compound; symmetry; system; functional; result
NbZr4CN4; No. 166; B(i)^{0}, supercell size: 30 atoms; r2SCAN+SOC; electronic DOS in a window of about ±0.4 eV centered on the Fermi energy 0.302 states/eV per atom
La3SnO2; I4/mmm; -; r2SCAN+SOC; electronic DOS in a window of about ±0.4 eV centered on the Fermi energy 0.400 states/eV per atom
MgZrPdZn; F-43m; neutral Mg vacancy, 32-atom cell; HSE06 hybrid DFT; electronic DOS in a window of about ±0.4 eV centered on the Fermi energy 0.417 states/eV per atom
In3AsSb2; No. 12; Te(Sb) (next to 5 In and 1 Sb), 1/8 substitution; r2SCAN meta-GGA; electronic DOS in a window of about ±0.4 eV centered on the Fermi energy 0.359 states/eV per atom
Al7Ni2Co5; No. 12; Ni(Al)^{0} (next to 6 Al, 6 Co and 2 Ni), supercell size: 28 atoms; r2SCAN meta-GGA; "electronic DOS in a window of about ±0.4 eV centered on the Fermi energy 0.384 states/eV per atom; spin polarisation near the Fermi level 18.06 %; net spin magnetic moment per cell 7.811 μB; highest spin magnetic moment among all atomic sites 0.974 μB"
AgPd2Ca2; No. 12; Cd(Ag), 1/6 substitution; vdW-DF2; electronic DOS in a window of about ±0.4 eV centered on the Fermi energy 0.364 states/eV per atom
PdCuLaSb2; No. 129; -; r2SCAN meta-GGA; electronic DOS in a window of about ±0.4 eV centered on the Fermi energy 0.397 states/eV per atom
Al5W; No. 182; As(Al) (site 3 of 3), doped with 10% arsenic; PBEsol+SOC; electronic DOS in a window of about ±0.4 eV centered on the Fermi energy 0.312 states/eV per atom
Pt3B; No. 182; S(B), 1/6 substitution; AM05; electronic DOS in a window of about ±0.4 eV centered on the Fermi energy 0.510 states/eV per atom
Si5C; No. 10; V(Si)^{0} (site 3 of 5), supercell size: 24 atoms; r2SCAN meta-GGA; electronic DOS in a window of about ±0.4 eV centered on the Fermi energy 0.164 states/eV per atom
AlHf4Ge7; No. 5; V(Hf)^{0} (next to 2 Al and 8 Ge), supercell size: 48 atoms; DFT (PBEsol); electronic DOS in a window of about ±0.4 eV centered on the Fermi energy 0.277 states/eV per atom
MnWO4; P-1; Cu substituting for Mn, 1 in 6; HSE06 hybrid DFT; "electronic DOS in a window of about ±0.4 eV centered on the Fermi energy 0.065 states/eV per atom; spin polarisation near the Fermi level -24.88 %; net spin magnetic moment per cell 6.894 μB; highest spin magnetic moment among all atomic sites 4.425 μB"